[DFT (r2SCAN)] ordered La3MnIn0.5Ga0.5S7 (P3) (remark: not the ground state): B0 = 55 GPa